{"compound": "Al substituting for Ni at the Σ5 (310)[001] symmetric tilt grain boundary in CsCl-type NiAl", "system": "1.29 solute atoms per nm²", "method": "r²SCAN", "remark": "not checked against measurements", "segregation energy at the most favourable site relative to the corresponding bulk NiAl site, negative if bound [eV]": -0.93}